First-principles data

Crystal, Symmetry, Theory, Bulk modulus [GPa]
tetragonal Mg5Au3, "I4/mcm, no. 140", PET-OMat-S (machine-learned potential), 66